First-principles data

According to GGA-PBEsol, Mg<sub>2</sub>Zn<sub>2</sub>SeS<sub>3</sub> (No. 5) has a lowest optical phonon at the zone centre (negative if imaginary) of 87.15 cm⁻¹, a mean electronic relative permittivity of 5.237 and a long-wavelength refractive index (mean over directions) of 2.288.
At the rSCAN level, LiMgInO<sub>3</sub> (No. 44) shows an electron effective mass of 0.33 electron masses.
According to GGA-PBEsol, TiIr<sub>2</sub>Cu (No. 139) has an elastic constant C13 of 225.5 GPa, an elastic constant C33 of 313.3 GPa, an elastic constant C44 of 137.8 GPa, a Drude plasma energy (mean over directions) of 5.653 eV, a Drude plasma energy (in the basal plane) of 5.714 eV and a Drude plasma energy (along c) of 5.527 eV.
At the GGA-PBEsol level, Hf<sub>3</sub>ZnAl<sub>3</sub>Si<sub>2</sub> (No. 189) shows a bulk modulus of 134 GPa.
According to r2SCAN+D3(BJ)-ATM, Sr<sub>3</sub>TiSn<sub>2</sub>O<sub>9</sub> (No. 164) has a volume of 13 Å³ per atom.
At the HSE level, Nb<sub>2</sub>WB<sub>6</sub> (No. 166) shows a volume of 9 Å³ per atom.
At the GGA-PBEsol level, Ca<sub>2</sub>PdO<sub>4</sub> (No. 65) shows an electron effective mass of 1.31 electron masses.
At the r2SCAN+D3(BJ) level, HfPtSe2Te2 (Pm) shows a density of 8.370 g/cm³, a mean distance to the nearest neighbour of 2.607 Å, a lattice constant a of 6.345 Å, a lattice constant b of 3.853 Å, a lattice constant c of 6.385 Å and a β of the conventional cell of 91.36 °.
According to GGA-PBEsol, ceria (CeO2) (Fm-3m) (-1.5% biaxial strain in the (110) plane) has an energy relative to the unstrained cell of 5.686 meV/atom and a mean in-plane stress, positive in tension of -4.659 GPa.
At the GGA-PBEsol level, K2PtCl6-type rubidium hexachlorotitanate(IV) shows a lowest optical phonon at the zone centre (negative if imaginary) of 42.80 cm⁻¹, a mean electronic relative permittivity of 3.438, a long-wavelength refractive index (mean over directions) of 1.854 and a birefringence (extraordinary less ordinary index) of 0.000.
According to MACE-MPA-0 (machine-learned potential), WMoAgAl<sub>9</sub> (No. 149) has a shear modulus (Hill average) of 70.33 GPa, a Young's modulus (Hill average) of 180.6 GPa, an elastic constant C11 of 218.1 GPa, an elastic constant C12 of 98.22 GPa, an elastic constant C13 of 87.82 GPa and an elastic constant C33 of 273.5 GPa.
At the GGA-PBEsol level, Cd<sub>2</sub>Hg<sub>4</sub>STe<sub>5</sub> (No. 156) shows a bulk modulus of 43 GPa.